Computed values

* CdZn2S2Se (P3m1), (11-20) surface, 5.9 Å film: PBEsol VBM depth below vacuum 5.9 eV
* In₃Se₂S (Cm), 2D sheet, thickness 1 layer: vdW-DF-cx (remark: doubtful) VBM depth below vacuum 6.2 eV
* HfSSe (P3m1), sheet, 1 layer: PBE+D3(BJ) VBM depth below vacuum 5.7 eV
* ordered Mg₀.₅Zn₀.₅F₂ (100) surface (Cmmm), 12.9 Å thick layer: LDA VBM depth below vacuum 9.2 eV
* YNbO4 (P2/c), (001) surface, 5.3 Å film: AM05 VBM depth below vacuum 7.0 eV
* ordered Cd₀.₅Hg₀.₅Te (112̄0) surface (P3m1), 9.2 Å thick layer: r²SCAN VBM depth below vacuum 5.5 eV
* ordered W₀.₅Mo₀.₅Te₂ (Cm), 2D sheet, 2-layer-thick film: r2SCAN+rVV10 (remark: doubtful) VBM depth below vacuum 5.0 eV
* In2AlN3 (Cmc21), (100) surface, 15.3 Å film: HSE06@PBE VBM depth below vacuum 6.0 eV
* tiemannite (HgSe), (110)-oriented surface, 8.7 Å thick layer: rSCAN VBM depth below vacuum 5.6 eV [lab value: HgSe (F-43m): ionisation energy = 5.8 eV (photoelectric threshold)]
* Bi₃SbS₂Te₄ (Cm), 2D sheet, 2-layer-thick film: PBE0@PBE (remark: doubtful) VBM depth below vacuum 5.4 eV
* Al₂GeSiO₇ (010) surface (Cm), 7.9 Å thick layer: PBE+D3(BJ) VBM depth below vacuum 7.4 eV
* LaAuO2 (R-3m), (11-20) surface, 5.8 Å film: HSE03 VBM depth below vacuum 4.6 eV
* NaCl-type TlI (110) surface, 15.1 Å thick layer: PBE VBM depth below vacuum 5.4 eV [lab value: TlI (Cmcm): ionisation energy = 5.6 eV (p-type)]
* BaSeO₃ (010) surface (P2₁/m), 8.5 Å thick layer: r²SCAN VBM depth below vacuum 6.2 eV
* chalcopyrite AgInTe₂ (110) surface, 7.0 Å thick layer: r²SCAN VBM depth below vacuum 5.5 eV
* Sc2AlN3 (C2/c), (010) surface, 13.9 Å film: PBEsol VBM depth below vacuum 3.9 eV